Simulation summary

| formula | system | theory | remark | mean phonon-defect scattering rate from the force-constant change alone (2 THz) [ns⁻¹] | mean phonon-defect scattering rate from the force-constant change alone (3 THz) [ns⁻¹] | mean phonon-defect scattering rate from the force-constant change alone (4 THz) [ns⁻¹] | mean phonon-defect scattering rate from the force-constant change alone (6 THz) [ns⁻¹] | mean phonon-defect scattering rate from the force-constant change alone (8 THz) [ns⁻¹] | mean phonon-defect scattering rate from the force-constant change alone (12 THz) [ns⁻¹] |
|---|---|---|---|---|---|---|---|---|---|
| 4H-silicon carbide | Zr on the C site (Zr(C)), 4H polytype, quasi-cubic (k) C site, charge +2, Zr relaxed off the site, no free-carrier scattering, 1e20 defects/cm³ | PBEsol (partly with r²SCAN force constants) + T-matrix and Boltzmann transport | the same calculation in r2SCAN missed its lab check on dopants that give free carriers; the defect's scattering is probably a little low; from a small supercell, whose images affect the defect strongly | 0.63 | 4.0 | 25 | 170 | 200 | 230 |